First-principles data

Compound	Space group	Functional	Volume [Å³/atom]
Zn$_2$SnSiAs$_4$	I-42m	PBEsol	23
hafnium monosulfide	I4$_1$md	r²SCAN	17
Ag$_5$Ni$_4$	I4/mmm	r²SCAN	14
Np2Te5	P42/nmc	PET-OMat-S (machine-learned potential)	30